r2SCAN+U gives tetragonal NbCrO4 in I41md a ΔHf of -2.75 eV/atom.
r²SCAN predicts that monoclinic Th2C2As in C2/m has a ΔHf of -0.91 eV/atom.
r2SCAN+rVV10 gives monoclinic Al2Mo3GeSi3 in C2 a ΔHf of -0.38 eV/atom.
r²SCAN gives orthorhombic RuLuGe in Pnma a ΔHf of -0.76 eV/atom.
r2SCAN+U predicts that cubic Ti4Cu3CaO12 in Im-3 has a ΔHf of -2.59 eV/atom.
r²SCAN predicts that Ca2Zn7Ga in P-4m2 has a ΔHf of -0.29 eV/atom.
HSE06+D3 predicts that monoclinic SiSeS in P21/c has a ΔHf of -0.61 eV/atom.
r²SCAN predicts that rhombohedral Pr4AsS3 in R-3m (ISPIN = 1) has a ΔHf of -2.19 eV/atom.
r2SCAN+rVV10 gives orthorhombic In4Mg4Nd3 in Immm a ΔHf of -0.50 eV/atom.
r²SCAN gives orthorhombic IrCuO4 in Cmmm a ΔHf of -0.74 eV/atom.
r²SCAN predicts that monoclinic IrMgO4 in P21/c has a ΔHf of -1.46 eV/atom.
r²SCAN predicts that La5Ni2Cu5 in C2/m has a ΔHf of -0.17 eV/atom.
r²SCAN gives Be2Si2As3P in C2 a ΔHf of -0.33 eV/atom.
r²SCAN gives cubic Ru2Tc6H in Fm-3m a ΔHf of 0.03 eV/atom.
r²SCAN gives Y4NiMnCr2O12 in P-1 a ΔHf of -3.03 eV/atom.
r²SCAN gives Mn5Fe in Cmmm a ΔHf of 0.04 eV/atom.